Calculated properties

According to scalar-relativistic ωB97M-V, an isolated pair of neutral Si and Pb atoms (lowest electronic state found, relative to the separate atoms) (remark: not checked against measurements; lacks spin-orbit coupling, which matters here) has an E$_{int}$ at R = 1.6 Å of 9.664 eV, an E$_{int}$ at R = 1.8 Å of 2.837 eV, an E$_{int}$ at R = 2 Å of -0.219 eV and an E$_{int}$ at R = 2.2 Å of -1.737 eV. At the r²SCAN ΔSCF level, an Al atom (bonded to 1 O at 1.88 Å, 1 N at 2.00 Å and 3 Ti at 2.81 to 2.98 Å; bonded to the added N; in the electrode's outer plane) at interstitial N (0.4 Å outside the electrode's outer plane) in a stack of monoclinic HfO2(001) between Ti3AlC(001) electrodes (remark: atoms' shifts narrowly missed their lab check; one small model of the interface; the stack's own moments are left out) shows an Al 2p BE (vs. E$_{F}$, calibrated to one measured line) of 73.33 eV. According to r²SCAN on r²SCAN+rVV10 geometries, a Cl atom (bonded to 3 Mo of the surface; one of 4 alike) of reacted SnCl4 (split into Sn (on Mo) and 4 × Cl (on Mo)) on bare Mo(110) (coverage 0.89 per nm²) (remark: other products may be lower) has a net Bader charge of the chlorine atom in the ground state of -0.64 e, a Cl Bader charge (core-hole state, incl. hole charge) of -0.12 e, a ΔN$_{Bader}$ of the adsorbate (core-hole state minus ground state, overestimates charge transfer) of 0.60 and an initial-state Cl 2p3/2 CLS range over like atoms (max − min) of 0.22 eV. At the r²SCAN ΔSCF on r²SCAN+rVV10 geometries level, an N atom (in C4H13N2Zr; bonded to 2 C and Zr; one of 2 alike) of the adsorbed product of the step O-Zr(NMe2)3* → O-ZrH(NMe2)2* + MeN=CH2 (earlier: Zr(NMe2)4 binds at O-H and loses NMe2 as HNMe2) on α-cristobalite SiO$_{2}$(101) with 4.9 Q³ silanols/nm² (adsorbate coverage of 0.61 per nm²) (remark: its lab check passed, but had no case like this; the product may have lower forms) shows a BE(N 1s) relative to E$_{vac}$ of the surface prior to adsorption (single-line experimental calibration) of 403.02 eV. According to HISS, chlorine substituting for oxygen in amorphous In$_{2}$O$_{3}$ (O site, d(O–In) = 2.12, 2.15, 2.17, 2.47 Å in the pristine structure) (remark: a learned potential made the glass; not checked against measurements; one site in one model) has an energy of the oxygen vacancy filling reaction with half a molecule of Cl$_{2}$ (defect charge 0 unfilled and +1 filled, Fermi level at the conduction band minimum, negative if favoured) of -2.14 eV and an energy of the oxygen vacancy filling reaction with half a molecule of Cl$_{2}$ (defect charge +2 unfilled and +1 filled, Fermi level at the conduction band minimum, negative if favoured) of -1.96 eV. According to HISS + transition-state theory with r²SCAN prefactors, interstitial H in amorphous In-Ga oxide (In:Ga = 3:1) (180-atom sample no. 5) (remark: a learned potential made the glass; the activation energy is too high, to judge by measurements) has a diffusion activation energy of the defect (charge state +1, 100–400 °C) of 1.59 eV and a log10 of the Arrhenius prefactor of the diffusivity in cm²/s for charge +1 between 100 and 400 °C of -0.6. According to RPBE//rev-vdW-DF2, CH$_{3}$NH(a) → CH$_{2}$NH(a) + H(a) on the Si-terminated (111) face of CoSi$_{2}$ has an activation barrier relative to the adsorbed reactant of 1.42 eV. According to PBEsol on HSE06 geometries, the Si-H pair (Si$_\text{Al}$–H$_\text{i}$) in α-aluminum(III) oxide (R$\bar{3}$c) (charge -1, spin 1/2, about C3 symmetry, nucleus: Al with 6 O at 1.84 to 1.98 Å, 3.2 Å from the atom with the most spin, mean of 3 alike) has a spin-up minus spin-down electron count in the atom's Voronoi cell of 0.004 electrons. At the r²SCAN + Boltzmann transport with a constant mean free path level, SrHgSn (P6$_{3}$mc) (DFT-r2SCAN optimised crystal structure) (remark: not checked against measurements; its Fermi surface is small, so slight doping could change this greatly) shows a transverse ordinary magnetoresistance Δρ/ρ$_{0}$ (three-axis mean, B × mean free path = 100 T·nm) of 7.7 %, a transverse ordinary magnetoresistance Δρ/ρ$_{0}$ (three-axis mean, B × mean free path = 1000 T·nm) of 200 %, an orbital magnetoresistance with field parallel to current (average of three axes, B times mean free path = 100 T nm) of 2.4 % and an orbital magnetoresistance with field parallel to current (average of three axes, B times mean free path = 1000 T nm) of 24 %. At the r²SCAN+rVV10 level, the reaction Ru(EtCp)(dmpd) → Ru(dmpd)* + EtCp* (Ru(EtCp)(dmpd) = (2,4-dimethylpentadienyl)(ethylcyclopentadienyl)ruthenium) at a full inhibitor layer of butylphosphonic acid (bound by BuPO3H2 → PC4H10O3* + ½ H2; 5.6 per nm²), less one molecule per cell, on bare TiN(100) (1.78 nm² cell) (remark: not checked against measurements; a surface atom is drawn up, over an unknown barrier; its electronic state is in doubt; the top may be a constrained point on the way into the layer) shows a transition-state energy relative to the separated reactants of 7.71 eV and an E$_{TS}$(inhibited) − E$_{TS}$(uninhibited), each at its best site of 7.44 eV. According to ωB97M-V/SMD//B3LYP-D4 with no outer waters, [Ce(C$_{2}$H$_{4}$NO$_{2}$)(OH)(H$_{2}$O)$_{5}$]⁺ dissolved in water (distorted dodecahedral, doublet, ligand bound by 1 amine N and 1 carboxyl O; ligand, in any protonation state: glycinate) has an IAO net charge q(Ce) of 1.38 e, an intrinsic atomic orbital charge on the glycinate ligand of -0.56 e, an average net charge per water ligand from IAO population analysis of 0.14 e, an IAO partial charge of the OH ligand of -0.53 e, an IAO charge on the most positive H of 0.428 e and a Ce atomic spin density of 1.01. At the LDA + Kubo-Greenwood on PBEsol geometries level, O atoms dispersed at random in the lattice interstices of IrAl (Pm$\bar{3}$m) (2.8 defects per 100 lattice sites, static lattice, directionally averaged) (remark: not checked against measurements; spin-orbit coupling, which is left out, would probably raise it) shows a ρ$_{0}$ of 88.4 μΩ-cm and a residual resistivity per unit defect concentration of 31 μΩ cm per % of sites. According to ωB97M-V//PBE0-D3(BJ), the gas-phase reaction TeH(NiPr2) → TeH(NHiPr) + propene (remark: not checked against measurements) has a reaction enthalpy at 298 K of 65.4 kJ/mol, a ΔG (298 K, 1 bar) of 9 kJ/mol, a ΔG (500 K, 1 bar) of -31 kJ/mol and a ΔG (700 K, 1 bar) of -70 kJ/mol. According to ωB97X-D3(BJ), gaseous RuOF2⁻ (doublet, anion of: difluorooxoruthenium) has an E$_{ZPE}$ of 0.159 eV. According to LC-ωPBE-D3(BJ)/SMD//B3LYP-D4, the aqueous cleavage of the Si-N bond of Si(OH)3-NHCH3 (a cluster model of SiCN) by HF with H3O⁺ (3 further explicit waters, etchant at 1 mol/L, its parts already together, associative path) (remark: this method missed its lab check; ωB97M-V's Si-N barriers are far below those from measured etch rates) has a Gibbs free energy barrier at 25 °C (largest rise from the reactants or any preceding minimum) of 44.9 kJ/mol and a log₁₀(k$_{TST}$/s⁻¹) per bond (25 °C, [preassociated etchant] = 1 M) of 4.9. According to DD-r²SCAN, As at the Si position in beta-trisilicon tetranitride (total magnetization (μB): 1 for q = -2, 0 for q = -3) (remark: it has rearranged away from the named sites; one charge is never the lowest (negative U); such values missed their lab check) has a Franck–Condon relaxation energy in charge state -2 after a vertical transition from charge state -3 of 1.23 eV, a Huang–Rhys factor for lattice relaxation after the charge-state change -3 → -2, evaluated in charge state -2 of 31, an effective vibrational quantum ħΩ at charge -2 along the generalized coordinate Q between charge states -2 and -3 of 35 meV, a Franck–Condon relaxation energy in charge state -3 after a vertical transition from charge state -2 of 1.17 eV, a Huang–Rhys factor for lattice relaxation after the charge-state change -2 → -3, evaluated in charge state -3 of 29 and an effective vibrational quantum ħΩ at charge -3 along the generalized coordinate Q between charge states -2 and -3 of 35 meV. According to CCSD(T)//PBE0-D3(BJ), the gas-phase reaction AlMe2(SiMe3) → AlMe2 + SiMe3 (remark: not checked against measurements) has a bond dissociation enthalpy at 298 K of 287.7 kJ/mol. According to B3LYP-D4/C-PCM, Si–C bond cleavage by aqueous F⁻ in the low-k organosilicate cluster model Si(OH)F$_{2}$-CH$_{3}$ (associative pathway, 3 additional explicit waters, etchant concentration 1 mol/L) (remark: this method missed its lab check) has a rise in G at 25 °C evaluated between the same two points as the ωB97M-V barrier of 179.3 kJ/mol. At the ωB97M-V/SMD//B3LYP-D4 with no outer waters level, CeBr(H$_{2}$O)$_{8}$²⁺ (aq) (tricapped trigonal prismatic, doublet) shows a WBO(Ce–Br) of 0.46, a lowest Ce–OH2 Wiberg bond index of 0.28 and a maximum Ce–OH₂ Wiberg bond index of 0.31. At the transition-state theory on optB88-vdW//r²SCAN+rVV10 (no better than guessing on published processes) level, the initial uptake of SiCl4 with no inhibitor on unpassivated Si(100) with a p(2×2) asymmetric-dimer structure compared to a-Al$_{2}$O$_{3}$ with 7.2 OH sites per square nanometer (precursor partial pressure 10 Pa) (remark: r2SCAN+rVV10 missed its lab check on sticking probabilities; first steps on ideal surfaces, not a film's selectivity; one patch of a glass that a learned potential made; the slab has a lower form; this approach missed its lab check on selectivity; uptake on Al2O3 may be too high; uptake on bare Si may be too low) shows a log10 of the ratio of the uptake rate on bare Si to that on Al$_{2}$O$_{3}$ at 400 °C of -2.0, a log10 of the ratio of the uptake rate on bare Si to that on Al$_{2}$O$_{3}$ at 500 °C of -1.8 and a log10 of the ratio of the uptake rate on bare Si to that on Al$_{2}$O$_{3}$ at 600 °C of -2.3. According to CCSD(T)//ωB97X-D3(BJ), the dissociation of ZrBr$_{4}$ into ZrBr$_{3}$ and Br in the gas phase (remark: not checked against measurements) has a bond dissociation energy D_0 of 4.19 eV. At the r²SCAN+rVV10 level, B at the S position in 2H-moly disulfide shows a Bader charge of the B atom in charge state -1 of -0.34 e. At the ωB97M-V//PBE0-D3(BJ) level, the gas-phase reaction SnMe3(NiPr2) → SnMe3(NHiPr) + propene (remark: not checked against measurements) shows a single-step enthalpy barrier at 298 K of 249.8 kJ/mol, a Gibbs free energy of activation at 298 K and 1 bar (one step) of 253 kJ/mol, a Gibbs free energy of activation at 500 K and 1 bar (one step) of 254 kJ/mol and a Gibbs free energy of activation at 700 K and 1 bar (one step) of 255 kJ/mol. According to HSE, the B-H pair (B$_\text{Si}$–H$_\text{i}$) in 4H-carborundum (lowest formation energy configuration for each q) (remark: not checked against measurements) has a trace of the relaxation volume tensor for q = -1, E$_{F}$ at the VBM of -0.5 Å³, a relaxation volume in charge state -1 with the Fermi level at the conduction band minimum of -0.8 Å³, a linear strain dependence of the formation energy under in-plane biaxial tension on (001), defect charge -1, Fermi level pinned at the valence band edge of 209 meV/% and a dE^f/dε under [100] uniaxial tension, charge state -1, E$_{F}$ = E$_{V}$ of 83 meV/%. According to RPBE//r²SCAN+rVV10, the reaction Y* + 3 F* + Sn(acac)2(g) → Y vacancy + YF2(acac)(g) + SnF(acac)(g) at a top Y atom (originally bonded to 3 O and 3 F) on fluorinated bixbyite Y$_{2}$O$_{3}$(111) with 3.1 F/nm² (1.94 nm² supercell) (remark: r2SCAN+rVV10 missed its lab check on which materials etch) has an energy change of the overall reaction per etched atom of 4.92 eV. At the HISS level, oxygen vacancy (V_O) close to the interface between amorphous Al$_{2}$O$_{3}$ and amorphous In$_{3}$GaZn$_{2}$O$_{8}$ (1.1 Å from interface 1 in a-In$_{3}$GaZn$_{2}$O$_{8}$, coordinated by 1 Ga, 1 In and 1 Zn) (remark: one site in one model; includes a wider rearrangement of the stack; not converged with the cell's size; a lower structure may be missing; the same calculation in HSE06 missed its lab check) shows a spacing of the (q/q−1) and (q+1/q) charge transition levels, U_eff = ε(q/q−1) − ε(q+1/q), at q = +1 of -0.55 eV. According to r²SCAN on PBEsol geometries, O atoms dispersed at random in the lattice interstices of copper dialuminide (CuAl$_{2}$) (I4/mcm) (2.9 for every 100 atomic sites of the perfect crystal) has a N(E$_{F}$) of 0.29 states/(eV atom). At the HSE06 on r²SCAN geometries level, an In atom (bonded to 6 O; 2.71 Å from the defect) at an O vacancy holding two H (charge +2; as one H on metal and a hydroxyl; the missing O was bonded to 1 In, 1 Ga and 1 Zn; nearest metals Ga at 1.8 Å, In at 2.1 Å, Zn at 2.6 Å, Ga at 3.1 Å and Zn at 3.8 Å) in amorphous InGaZnO4 of low density (4.75 g/cm³) (remark: such values missed their lab check, which had only other elements; a learned potential made the glass) shows a ¹¹⁵In NMR quadrupolar coupling parameter C_Q of -243 MHz. At the optB88-vdW//rev-vdW-DF2 level, the reaction Ru(EtCp)(dmpd)* → Ru(dmpd)* + (EtCp)* on Ru(0001) precovered with 5.0 O per nm² (1.59 nm² cell, dmpd: 2,4-dimethylpentadienyl) (remark: the same calculation in rev-vdW-DF2 missed its lab check on clean surfaces' barriers; the saddle is mainly another motion than the bond's breaking) shows an activation barrier relative to the adsorbed reactant of 1.93 eV and an E$_{TS}$ relative to the gas-phase reactant of 0.19 eV. According to PBEsol + Boltzmann transport with a constant mean free path, La$_{3}$GaBr$_{3}$ (Pm$\bar{3}$m) (DFT-r2SCAN optimised crystal structure) (remark: not checked against measurements; without dispersion, so weakly bound layers or chains may lie too far apart) has a transverse ordinary magnetoresistance Δρ/ρ$_{0}$ (three-axis mean, B × mean free path = 100 T·nm) of 1.4 %, a transverse ordinary magnetoresistance Δρ/ρ$_{0}$ (three-axis mean, B × mean free path = 1000 T·nm) of 41 %, an orbital magnetoresistance with field parallel to current (average of three axes, B times mean free path = 100 T nm) of 0.40 % and an orbital magnetoresistance with field parallel to current (average of three axes, B times mean free path = 1000 T nm) of 3.9 %. According to CCSD(T)//ωB97X-D3(BJ), the gas-phase dissociation AlMe(iBu) → AlMe + iBu (remark: not checked against measurements) has a bond dissociation energy D_0 of 1.67 eV. According to PBE0-D3(BJ), the gas-phase reaction Sn(hmds)2 + H2O → Sn(hmds)(OH) + SiMe3(NHSiMe3) (hmds: bis(trimethylsilyl)amido) (remark: not checked against measurements) has a reaction enthalpy at 298 K of -23.9 kJ/mol and an entropy change of the reaction at 298 K and 1 bar of 76 J/(mol K).